Q: What does DFT (PBE) give for Ag₄In₂SnSb (Pmm2) (pressure: 3 GPa)?
A: The density of states within about 0.2 eV of the Fermi energy is 0.388 states/eV per atom.

Q: What does PET-OMat-S (machine-learned potential) give for ZrSnS₄ (Cmmm)?
A: The minimum optical phonon frequency ω_min at the Γ point (imaginary modes negative) is -40.73 cm⁻¹.

Task: estimate the DFT (PBEsol) result for Cs₂PbGeCl₆ (Fm-3m).
Answer: heat of formation -1.48 eV/atom

Task: estimate the DFT (PBEsol) result for NaNbSe₂ (P6₃/mmc) ((0001)-plane biaxial strain: +2.4%).
Answer: lattice strain Δd/d0 of the (0001) planes -1.587 %

Q: What does SCAN give for α-CsSnI3 (Pm-3m)?
A: The hole effective mass mh* harmonically averaged over directions is 0.041 m_0.

Task: estimate the DFT (PBEsol) result for Ga2AlN3 (P3m1) (+2% biaxial strain in the (11-20) plane).
Answer: lattice strain Δd/d0 of the (11-20) planes -1.134 %

Q: What does rigid-ion Morse (force field) give for anatase-type ZrO₂ (I4₁/amd)?
A: The G_VRH is 69.06 GPa, the Hill-averaged Young's modulus is 185.9 GPa, the energy relative to the P21/c phase is 43.11 meV atom⁻¹, the Poisson's ratio νH in the Hill approximation is 0.346, the aggregate compressional wave velocity VP is 7.828 km/s and the transverse acoustic velocity vT in polycrystalline form is 3.798 km/s.
As measured, ZrO2 (monoclinic, P21/c) has a shear modulus of 96.3 GPa (polycrystal, 298 K). As measured, ZrO2 (phase not stated) has a Young's modulus of 210 GPa (ceramic), a Poisson's ratio of 0.3 (commercial gauge block ceramic), a longitudinal speed of sound of 7020 m/s (ceramic, sample density 5.70 g/cm3) and a transverse speed of sound of 3660 m/s (ceramic, sample density 5.70 g/cm3).

Q: What does PBE0@PBE give for LiInHf₂O₆ (Pmm2)?
A: The computed band gap is 4.44 eV.